PdNiGe2 [P21/m], (010) surface, 3.5 Å film / GGA-PBE (remark: doubtful: it includes the strain energy of another functional's geometry) / γ_surf 1.07 J/m²
Al₂AsSb [P3m1], (11-20) surface plane, d_slab = 8.4 Å / GGA-PBEsol / γ_surf 0.56 J/m²
InGaAsSb [R3m], (11-20) surface plane, d_slab = 8.8 Å / PBEsol+D3 (remark: doubtful: it includes the strain energy of another functional's geometry) / γ_surf 0.56 J/m²
ZrTiSi4 [F222], (110) surface, 4.3 Å film / GGA-PBEsol / γ_surf 2.01 J/m²
ScAlN₂ [P4/mmm], (110) surface plane, d_slab = 8.6 Å / LDA (VWN) (remark: doubtful: it includes the strain energy of another functional's geometry) / γ_surf 1.32 J/m²
rutile GeO2 [P42/mnm], (110) surface, 12.7 Å film / LDA (remark: doubtful: it includes the strain energy of another functional's geometry) / γ_surf 1.27 J/m²
Li2AuGa [F-43m], (110) surface, 6.5 Å film / AM05 (remark: doubtful: it includes the strain energy of another functional's geometry) / γ_surf 1.04 J/m²
Hf₄CN [Cmmm], (100) surface plane, d_slab = 7.6 Å / SevenNet-l3i5 (machine-learned potential) / γ_surf 1.42 J/m²
cubic boron phosphide, (110) surface plane, d_slab = 11.2 Å / GGA-PBE (remark: doubtful: it includes the strain energy of another functional's geometry) / γ_surf 1.98 J/m²
Ge₃Si₂C [Cm], (010) surface plane, d_slab = 7.2 Å / r²SCAN (remark: doubtful: it includes the strain energy of another functional's geometry) / γ_surf 1.10 J/m²
molybdenum, (110) surface plane, d_slab = 4.4 Å / GGA-PBEsol / γ_surf 3.05 J/m² [measured: Mo (Im-3m): mean surface energy 1.96 J/m² (at melting point)]
Y₂Ni₂Ge [Immm], (100) surface plane, d_slab = 6.1 Å / r²SCAN / γ_surf 1.46 J/m²